{"compound": "(101) Ta₈Mo surface", "space_group": "#139", "system": "film thickness 12.3 Å", "method": "HSE", "workfunction [eV]": 3.8}
{"compound": "(010) Cs₂ZnSi surface", "space_group": "#63", "system": "film thickness 19.4 Å", "method": "vdW-DF3-opt1", "remark": "doubtful: it includes the strain energy of another functional's geometry", "surface energy γ [J/m2]": 0.5}
{"compound": "TiTaSi", "space_group": "P31m", "system": "Ge substituting for Si (6-fold site), 1 in 9", "method": "PET-OMat-S (machine-learned potential)", "substitution energy E_sub [eV]": 0.4}
{"compound": "(100) CsPb₂Cl₅ surface", "space_group": "#71", "system": "film thickness 4.3 Å", "method": "r2SCAN+rVV10", "E_vac − E_CBM [eV]": 2.4}
{"compound": "(110) Zr₂AuB₂ surface", "space_group": "#65", "system": "film thickness 9.1 Å", "method": "PET-MAD-S 1.6 (machine-learned potential)", "surface energy γ [J/m2]": 2.5}
{"compound": "Rh₈Al₅Ga₃", "space_group": "#1", "method": "PET-OMAD-S+D3(BJ) (machine-learned potential)", "arithmetic mean of the Voigt and Reuss shear moduli [GPa]": 67.96, "Hill Young's modulus EH [GPa]": 183.0, "maximum zone-centre vibrational frequency of the computational cell [cm⁻¹]": 376.5, "ΔE_mix vs. P213 RhAl and P213 RhGa [meV/atom]": 0.055, "Poisson's ratio (Hill)": 0.346, "polycrystalline longitudinal sound velocity [km s⁻¹]": 5.615}
{"compound": "Co2Pt", "space_group": "Pnma", "system": "(100) surface, 10.3 Å film", "method": "HSE03", "remark": "doubtful: the cells may be in different spin or electronic states, so their differences needn't come from the stated change", "mean density of states in a window of roughly ±0.2 eV centred on EF [states/eV per atom]": 0.328, "DOS spin polarization near EF [%]": -13.86, "largest local magnetic moment (spin contribution) [μ_B]": 2.371}
{"compound": "BaPtPd₂Ga₄", "space_group": "#166", "system": "neutral Pd on the Ga site (4-fold site), 32-atom simulation cell", "method": "HSE", "mean density of states in a window of roughly ±0.4 eV centred on EF [states/eV per atom]": 0.300}
{"compound": "(10-11) Co₃Cu₂ surface", "space_group": "#166", "system": "film thickness 4.3 Å", "method": "PBEsol+DMFT", "largest local d moment surviving at long times in the paramagnet [μ_B]": 1.557, "largest equal-time local magnetic moment of any d shell [μ_B]": 1.847, "quasiparticle mass enhancement factor m*/mb": 4.472}
{"compound": "(10-10) Y₃PTe₂ surface", "space_group": "#164", "system": "film thickness 10.7 Å", "method": "AM05", "workfunction [eV]": 2.8}
{"compound": "(0001) Fe₃Ni surface", "space_group": "#166", "system": "film thickness 4.8 Å", "method": "HSE", "total magnetic moment per atom [μB/atom]": 2.5}
{"compound": "(100) YbRu₂Si₂ surface", "space_group": "#139", "system": "film thickness 4.1 Å", "method": "HSE", "remark": "doubtful: it includes the strain energy of another functional's geometry", "surface energy γ [J/m2]": 2.2}